Simulation summary

Q: What does HSE06 on r2SCAN geometries give for an O atom (bonded to 1 In, 1 Ga and 1 Zn; 3.96 Å from the defect) at interstitial H (charge +1; as a hydroxyl; nearest metals Zn at 2.3 Å, Ga at 2.4 Å, In at 2.6 Å, Ga at 3.0 Å and In at 3.0 Å) in In-Ga-Zn oxide (amorphous, 3:2:1 metal atomic ratio) (remark: such values missed their lab check; a learned potential made the glass; the sign means little, as η is near 1)?
A: The ¹⁷O quadrupolar coupling constant C_Q is -4.07 MHz.

Task: estimate the r²SCAN result for an O atom (bonded to 1 In and 2 Ga; 2.61 Å from the defect) at an O vacancy (charge +2; the missing O was bonded to 4 In; nearest metals In at 2.2 Å, In at 2.4 Å, In at 2.6 Å, In at 2.7 Å and In at 3.5 Å) in non-crystalline In-Ga oxide of metal composition In:Ga = 2:1 (remark: such values missed their lab check; a learned potential made the glass).
Answer: ¹⁷O quadrupolar coupling constant C_Q 4.21 MHz and asymmetry parameter η of the electric field gradient tensor 0.57

Q: What does HSE06 on r2SCAN geometries give for an O atom (neighbours Ga at 1.83 Å (which has 4 O), Zn at 1.89 Å (4 O), Zn at 1.90 Å (4 O); 2.83 Å from the defect) at an O vacancy holding one H (charge +1; as H on metal; the missing O was bonded to 2 Ga and 1 Zn; nearest metals Ga at 1.7 Å, Zn at 3.0 Å, Ga at 3.0 Å, Ga at 3.2 Å and Ga at 3.5 Å) in amorphous Ga-Zn oxide (Ga:Zn = 2:1) (remark: such values missed their lab check; a learned potential made the glass; includes a lasting rearrangement of the glass)?
A: The ¹⁷O quadrupolar coupling constant C_Q is 3.60 MHz and the asymmetry parameter η of the electric field gradient tensor is 0.85.

Q: What does LAK on r2SCAN geometries give for an O atom (bonded to 1 In, 1 Ga and 1 Zn; 3.51 Å from the defect) at interstitial H (charge -1; as a hydroxyl; nearest metals Zn at 2.3 Å, Ga at 2.5 Å, In at 2.7 Å, In at 3.0 Å and Ga at 3.1 Å) in In-Ga-Zn oxide (amorphous, 2:3:1 metal atomic ratio) (remark: such values missed their lab check; a learned potential made the glass; it may ionize in a larger cell; metals trap two of the electrons, and in HSE06 such forms are almost never as stable as charge +1; includes a lasting rearrangement of the glass)?
A: The ¹⁷O quadrupolar coupling constant C_Q is 3.55 MHz.

Task: estimate the r²SCAN result for an O atom (bonded to 1 In and 3 Zn; 3.35 Å from the defect) (the lower in coupling of 2 such) at an O vacancy holding one H (charge -1; as H on metal; the missing O was bonded to 1 In and 3 Zn; nearest metals Zn at 1.5 Å, Zn at 1.9 Å, In at 2.2 Å, Zn at 2.7 Å and Zn at 2.9 Å) in amorphous In-Zn oxide (In:Zn = 1:3) (remark: such values missed their lab check; a learned potential made the glass; it may ionize in a larger cell; metals trap two of the electrons, and in HSE06 such forms are almost never as stable as charge +1).
Answer: ¹⁷O quadrupolar coupling constant C_Q -2.83 MHz and asymmetry parameter η of the electric field gradient tensor 0.75

Q: What does LAK on r2SCAN geometries give for an O atom (bonded to 4 Zn; 2.55 Å from the defect) at an O vacancy holding one H (charge -1; as H on metal; the missing O was bonded to 2 Ga and 2 Zn; nearest metals Ga at 1.1 Å, Ga at 1.7 Å, Zn at 2.3 Å, Zn at 2.4 Å and Zn at 3.5 Å) in non-crystalline Ga-Zn oxide of metal composition Ga:Zn = 1:1 (remark: such values missed their lab check; a learned potential made the glass; metals trap two of the electrons)?
A: The ¹⁷O quadrupolar coupling constant C_Q is -3.10 MHz.

Q: What does HSE06 on r2SCAN geometries give for an O atom (bonded to 3 Ga; 3.07 Å from the defect) at an O vacancy with two H 4.0 and 5.8 Å away (charge +2; as one H on metal and a hydroxyl; the missing O was bonded to 3 Ga; the metals nearest to the vacant site are Ga at 2.1 Å, Ga at 2.2 Å, Ga at 2.6 Å, Ga at 2.8 Å and Ga at 3.0 Å) in non-crystalline In-Ga oxide of metal composition In:Ga = 1:5 (remark: such values missed their lab check; a learned potential made the glass; includes a lasting rearrangement of the glass)?
A: The ¹⁷O quadrupolar coupling constant C_Q is 6.49 MHz.

Q: What does r²SCAN give for an O atom (of a hydroxyl; neighbours Zn at 2.04 Å (which has 5 O), Zn at 2.06 Å (4 O), In at 2.21 Å (5 O); H at 0.984 Å; 0.98 Å from the defect) at two interstitial H from a split H2 (charge 0; as one H on metal and a hydroxyl; the metals nearest to either H are Zn at 1.7 Å, In at 2.1 Å, Zn at 2.5 Å, Zn at 2.5 Å and In at 2.7 Å) in amorphous InGaZnO4 quenched at 270 K/ps (remark: such values missed their lab check; a learned potential made the glass)?
A: The ¹⁷O quadrupolar coupling constant C_Q is -4.81 MHz and the asymmetry parameter η of the electric field gradient tensor is 0.26.

Q: What does r2SCAN with semicore states give for an O atom (bonded to 2 Ga and 1 Zn at 1.82 to 1.93 Å) in non-crystalline Ga-Zn oxide of metal composition Ga:Zn = 5:1 (undefected host, quenched structure no. 4) (remark: such values missed their lab check; a learned potential made the glass)?
A: The ¹⁷O quadrupolar coupling constant C_Q is 5.77 MHz.

Task: estimate the HSE06 on r2SCAN geometries result for an O atom (bonded to 4 In; 3.02 Å from the defect) at an O vacancy with one H 3.2 Å away (charge -1; as H on metal; the missing O was bonded to 4 In; the metals nearest to the vacant site are In at 1.8 Å, In at 1.8 Å, In at 2.4 Å, In at 3.8 Å and In at 3.8 Å) in non-crystalline In-Ga oxide of metal composition In:Ga = 3:1 (remark: such values missed their lab check; a learned potential made the glass; metals trap two of the electrons, and in HSE06 such forms are almost never as stable as charge +1).
Answer: ¹⁷O quadrupolar coupling constant C_Q -1.47 MHz

Q: What does LAK on r2SCAN geometries give for an O atom (bonded to 2 In and 3 Zn at 1.95 to 2.64 Å) in amorphous In-Zn oxide (In:Zn = 2:1) (defect-free, quenched sample 4) (remark: such values missed their lab check; a learned potential made the glass)?
A: The ¹⁷O quadrupolar coupling constant C_Q is 1.74 MHz.

Q: What does LAK on r2SCAN geometries give for an O atom (bonded to 2 In and 2 Zn; 3.16 Å from the defect) at interstitial H (charge -1; as a hydroxyl; nearest metals Zn at 2.5 Å, Zn at 2.6 Å, Zn at 2.7 Å, Zn at 2.8 Å and Zn at 2.9 Å) in non-crystalline In-Zn oxide of metal composition In:Zn = 1:2 (remark: such values missed their lab check; a learned potential made the glass; it may ionize in a larger cell; metals trap two of the electrons, and in HSE06 such forms are almost never as stable as charge +1; includes a lasting rearrangement of the glass; the sign means little, as η is near 1)?
A: The ¹⁷O quadrupolar coupling constant C_Q is -3.03 MHz.

Q: What does r²SCAN give for an O atom (of a hydroxyl; neighbours Ga at 1.91 Å (which has 4 O), Zn at 2.19 Å (4 O), In at 2.37 Å (6 O); H at 0.989 Å; 0.99 Å from the defect) at interstitial H (charge +1; as a hydroxyl; nearest metals Ga at 2.3 Å, Zn at 2.3 Å, Ga at 2.4 Å, Ga at 2.5 Å and In at 2.8 Å) in amorphous In-Ga-Zn oxide (In:Ga:Zn = 1:4:1) (remark: such values missed their lab check; a learned potential made the glass)?
A: The ¹⁷O quadrupolar coupling constant C_Q is -4.67 MHz and the asymmetry parameter η of the electric field gradient tensor is 0.55.